With HSE06 ΔSCF on r2SCAN+rVV10 geometries, we obtain for a W atom (bonded to 4 N, and to O of the surface) of intact adsorbed W(NtBu)2(NMe2)2 on bare MgO(100) (coverage 0.57 per nm²) (remark: its lab check passed, but had no case like this; its calibration, in a metal, may not carry over; less sure for a transition metal in a compound) an EB(W 4f7/2) (adsorbate-free surface E_vac = 0, calibrated to one experimental line) of 38.09 eV.
Calculations on a surface W atom (bonded to 10 W, and to I of the adsorbate; level with the adsorbate-free surface's top heavy atom; one of 6 alike) beside reacted TiI4 (split into I3Ti (on W) and I (on W)) on pristine W(110) (coverage 0.88 per nm²) with RPBE ΔSCF on r2SCAN+rVV10 geometries (remark: its lab check passed, but had no case like this; other products may be lower) yield a BE(W 4f7/2) relative to the Fermi edge with single-line experimental calibration of 31.17 eV and a W 4f7/2 binding energy shift relative to the substrate peak of -0.23 eV.